Task: estimate the r2SCAN result for Ce3Ru4Ge13 [P42mc].
Answer: electric field gradient V_zz at Ru 2.41 ×10²¹ V/m², asymmetry parameter of the electric field gradient at Ru 0.82, size of the Ru NMR quadrupolar coupling C_Q 26.8 MHz and position of the highest-frequency peak in the ruthenium NQR spectrum 7.31 MHz

Task: estimate the r2SCAN result for ordered Hf₀.₅Zr₂.₅Si₂ [P4/m].
Answer: electric field gradient V_zz at Hf 3.26 ×10²¹ V/m², asymmetry parameter of the electric field gradient at Hf 0.00, size of the Hf NMR quadrupolar coupling C_Q 266 MHz, position of the highest-frequency peak in the hafnium NQR spectrum 57.0 MHz, electric field gradient V_zz at Si 1.98 ×10²¹ V/m² and asymmetry parameter of the electric field gradient at Si 0.35

Task: estimate the r2SCAN result for CaLa₂Zn [P4/mmm].
Answer: electric field gradient V_zz at Ca 0.16 ×10²¹ V/m², asymmetry parameter of the electric field gradient at Ca 0.00, size of the Ca NMR quadrupolar coupling C_Q 0.163 MHz, position of the highest-frequency peak in the calcium NQR spectrum 0.035 MHz, electric field gradient V_zz at La 6.60 ×10²¹ V/m² and asymmetry parameter of the electric field gradient at La 0.00

Q: What does r2SCAN+rVV10 give for La₂Ni₂Te [P-6m2]?
A: The electric field gradient V_zz at La is -8.68 ×10²¹ V/m², the asymmetry parameter of the electric field gradient at La is 0.00, the size of the La NMR quadrupolar coupling C_Q is 43.2 MHz, the position of the highest-frequency peak in the lanthanum NQR spectrum is 9.27 MHz, the electric field gradient V_zz at Te is 6.41 ×10²¹ V/m² and the asymmetry parameter of the electric field gradient at Te is 0.00.

Task: estimate the r2SCAN result for K₂HfGe₂O₇ [C2/c].
Answer: electric field gradient V_zz at K 1.70 ×10²¹ V/m², asymmetry parameter of the electric field gradient at K 0.20, size of the K NMR quadrupolar coupling C_Q 2.48 MHz, position of the highest-frequency peak in the potassium NQR spectrum 1.25 MHz, electric field gradient V_zz at Hf 7.81 ×10²¹ V/m² and asymmetry parameter of the electric field gradient at Hf 0.98

Task: estimate the r2SCAN result for LaScMgGe₂ [I-4m2].
Answer: electric field gradient V_zz at Ge -9.92 ×10²¹ V/m², asymmetry parameter of the electric field gradient at Ge 0.88, size of the Ge NMR quadrupolar coupling C_Q 47.0 MHz and position of the highest-frequency peak in the germanium NQR spectrum 7.32 MHz

Task: estimate the r2SCAN result for Sr₂Ir₃Zn₉ [C2/c].
Answer: electric field gradient V_zz at Sr -4.06 ×10²¹ V/m², asymmetry parameter of the electric field gradient at Sr 0.65, size of the Sr NMR quadrupolar coupling C_Q 29.9 MHz and position of the highest-frequency peak in the strontium NQR spectrum 4.81 MHz

Task: estimate the r2SCAN result for CrFeNi₂ [P4/mmm].
Answer: electric field gradient V_zz at Cr -1.85 ×10²¹ V/m², asymmetry parameter of the electric field gradient at Cr 0.00, size of the Cr NMR quadrupolar coupling C_Q 6.71 MHz, position of the highest-frequency peak in the chromium NQR spectrum 3.35 MHz, electric field gradient V_zz at Fe 3.51 ×10²¹ V/m² and asymmetry parameter of the electric field gradient at Fe 0.00

Q: What does r2SCAN give for YAuSe₂ [P-42₁m]?
A: The electric field gradient V_zz at Y is -3.00 ×10²¹ V/m², the asymmetry parameter of the electric field gradient at Y is 0.63, the electric field gradient V_zz at Se is 17.5 ×10²¹ V/m² and the asymmetry parameter of the electric field gradient at Se is 0.86.

Task: estimate the r2SCAN result for Ti2Mn2CoIrGe2 [P-4m2].
Answer: electric field gradient V_zz at Ti 1.61 ×10²¹ V/m², asymmetry parameter of the electric field gradient at Ti 0.85, size of the Ti NMR quadrupolar coupling C_Q 9.60 MHz, position of the highest-frequency peak in the titanium NQR spectrum 1.90 MHz, electric field gradient V_zz at Co -0.39 ×10²¹ V/m² and asymmetry parameter of the electric field gradient at Co 0.00

Q: What does r2SCAN+rVV10 give for Na2AgYI6 [R3]?
A: The electric field gradient V_zz at Ag is 12.8 ×10²¹ V/m², the asymmetry parameter of the electric field gradient at Ag is 0.00, the electric field gradient V_zz at Y is 0.169 ×10²¹ V/m² and the asymmetry parameter of the electric field gradient at Y is 0.00.

Q: What does r2SCAN+U+rVV10 give for TlSrMnCl₅ [C2/c]?
A: The electric field gradient V_zz at Mn is 1.73 ×10²¹ V/m², the asymmetry parameter of the electric field gradient at Mn is 0.85, the size of the Mn NMR quadrupolar coupling C_Q is 13.8 MHz and the position of the highest-frequency peak in the manganese NQR spectrum is 3.74 MHz.

Q: What does r2SCAN give for Ti₂Ta₂Rh [I4/mmm]?
A: The electric field gradient V_zz at Ti is -0.16 ×10²¹ V/m², the asymmetry parameter of the electric field gradient at Ti is 0.00, the size of the Ti NMR quadrupolar coupling C_Q is 0.984 MHz, the position of the highest-frequency peak in the titanium NQR spectrum is 0.211 MHz, the electric field gradient V_zz at Ta is 16.3 ×10²¹ V/m² and the asymmetry parameter of the electric field gradient at Ta is 0.00.

Task: estimate the r2SCAN result for SrMgNi4 [F-43m].
Answer: electric field gradient V_zz at Sr 0.00 ×10²¹ V/m², electric field gradient V_zz at Mg 0.00 ×10²¹ V/m², electric field gradient V_zz at Ni -1.34 ×10²¹ V/m², asymmetry parameter of the electric field gradient at Ni 0.00, size of the Ni NMR quadrupolar coupling C_Q 5.26 MHz and position of the highest-frequency peak in the nickel NQR spectrum 2.63 MHz

Task: estimate the r2SCAN result for Nb4Co4Si7 [I4/mmm].
Answer: electric field gradient V_zz at Co -1.07 ×10²¹ V/m², asymmetry parameter of the electric field gradient at Co 0.26, size of the Co NMR quadrupolar coupling C_Q 10.9 MHz and position of the highest-frequency peak in the cobalt NQR spectrum 2.32 MHz

Q: What does r2SCAN give for Yb-123 (Ba₂YbCu₃O₇)?
A: The electric field gradient V_zz at Ba is 10.9 ×10²¹ V/m², the asymmetry parameter of the electric field gradient at Ba is 0.89, the size of the Ba NMR quadrupolar coupling C_Q is 62.4 MHz and the position of the highest-frequency peak in the barium NQR spectrum is 35.1 MHz.